Calculated properties

| crystal | space group | case | method | remark | result |
|---|---|---|---|---|---|
| CoFe4NiPt2 | P4mm | (110) face, film 9.4 angstroms in thickness | DFT (PBEsol) | - | mean density of states in a window of roughly ±0.2 eV centred on EF 0.903 states/eV per atom; max. atomic spin moment ms 3.142 μB |
| Zr4RuPd | P4/mmm | neutral Zr vacancy (13-fold site), 24-atom cell | HSE06 hybrid DFT | - | mean density of states in a window of roughly ±0.4 eV centred on EF 0.759 states/eV per atom |
| indium antimonide-IV | Cmcm | bismuth substitutional on indium (BiIn) (site 2 of 2), substituted fraction x = 1/12 | DFT (PBEsol) | doubtful: the cells may differ in a second way, such as a distortion that only some of them made, so their differences needn't come from the stated change | mean dopant–neighbour distance over the 8 closest atoms 3.342 angstrom |
| Cu3Au-type Cu3Pt | - | arsenic substitutional on platinum (AsPt), substituted fraction x = 1/8 | SevenNet-0 (machine-learned potential) | - | substitution energy 1.00 eV |
| GaHf3Mn2Sb2Zr | Amm2 | - | HSE06 hybrid DFT | not the ground state | average volume per atom 21.4 A^3/atom |
| Ti3InS6 | R-3 | - | r2SCAN meta-GGA | - | unit-cell parameter a 5.930 angstrom; lattice parameter c 22.90 angstrom |
| Ir10La6Pd2Sb9Sc3 | C222 | near pair | PET-OMat-S (machine-learned potential) | - | E_int of the pair (< 0 for attraction) -0.229 eV |
| Cr3Mn2RuV2 | Pmmm | - | DFT (PBEsol) | doubtful | heat of formation -0.06 eV/atom |
| Pd7Rh2 | P-31m | (10-10) face, film 4.1 angstroms in thickness | r2SCAN meta-GGA | - | WF 4.55 eV |
| Fe13Co2Pt | P4/mmm | - | PET-OMat-S (machine-learned potential) | - | heat of formation -0.04 eV/atom |
| La3Li3Sb4 | I-43d | - | MACE-MPA-0 (machine-learned potential) | - | Hill shear modulus 27.54 GPa; VRH Young's modulus 66.85 GPa; C11 77.67 GPa; C12 19.54 GPa; C44 26.56 GPa; ω_max(Γ) of the simulation cell 394.9 1/cm |
| Hg2MgTe3 | P3m1 | bismuth substitutional on tellurium (BiTe) (site 3 of 6), substituted fraction x = 1/18 | r2SCAN meta-GGA | - | substitution energy 1.60 eV |
| AlAsGaSb | Cm | (010) face, film 8.0 angstroms in thickness | MS1 | doubtful: it includes the strain energy of another functional's geometry | surface energy γ 0.47 J/m2 |
| Au4PtY5 | P4/mmm | (101) face, film 13.9 angstroms in thickness | r2SCAN meta-GGA | - | mean NN distance 2.945 angstrom; film thickness (nucleus to nucleus) 13.05 angstrom; shortest interatomic distance 2.764 angstrom |
| HfN2OZr | I4mm | - | DFT-LDA | doubtful | me* 0.32 m_e |
| Al5AuGaLa | P4mm | - | DFT-LDA | - | calculated E_gap 0.00 eV |
| AlPt4Sc2Si3 | P-4m2 | - | r2SCAN meta-GGA | - | unit-cell parameter a 3.929 angstrom; lattice parameter c 10.60 angstrom |
| Al8Co3Cu2 | Cmmm | (110) face, film 6.5 angstroms in thickness | r²SCAN+rVV10 | - | mean density of states in a window of roughly ±0.2 eV centred on EF 0.533 states/eV per atom |
| BiPdTi6 | Pm-3 | germanium substitutional on bismuth (GeBi), substituted fraction x = 1/4 | r2SCAN meta-GGA | - | unit-cell parameter a 5.132 angstrom; mean dopant–neighbour distance over the 12 closest atoms 2.813 angstrom; volume change per atom -1.751 % |
| Pt2SSe3 | - | aluminum substitutional on platinum (AlPt) (next to 6 Se) in a sheet, substituted fraction x = 1/12 | HSE06 hybrid DFT | - | calculated largest energy gap near the Fermi level 1.649 eV; calculated energy gap between occupied and unoccupied states 0.000 eV |
| 21R-silicon carbide | - | indium substitutional on silicon (InSi) (site 5 of 7), In doping level: 14.3% | HSE06 hybrid DFT | - | calculated energy gap between occupied and unoccupied states 0.000 eV |
| Ni2Pt2W | C2/m | - | optB88-vdW | - | mean density of states in a window of roughly ±0.2 eV centred on EF 0.785 states/eV per atom |
| Bi2Br7Cs | P-1 | - | HSE06 hybrid DFT | - | unit-cell parameter a 7.856 angstrom; unit-cell edge length b 9.942 angstrom; lattice parameter c 10.76 angstrom |
| YSc5P6 | C2/m | (010) surface, 11.3 Å film | r2SCAN meta-GGA | - | mean density of states in a window of roughly ±0.2 eV centred on EF 0.191 states/eV per atom |